[LAK on r2SCAN geometries] InGaZnO4 in a low-density amorphous state at 5.53 g/cm³, Ga atom (neighbours O at 1.80, 1.82 and 1.84 Å; H at 1.63 Å; nearest metal Zn at 2.93 Å; 1.58 Å from the defect) at an O vacancy holding one H (charge -1; as H on metal; the missing O was bonded to 1 In and 2 Ga; nearest metals Ga at 1.6 Å, In at 2.1 Å, Ga at 2.5 Å, Zn at 3.4 Å and In at 3.5 Å) (remark: such values missed their lab check; a learned potential made the glass; metals trap two of the electrons, and in HSE06 such forms are almost never as stable as charge +1; includes a lasting rearrangement of the glass): ⁷¹Ga quadrupole coupling constant (C_Q) = -15.5 MHz, quadrupolar asymmetry parameter η_Q = 0.83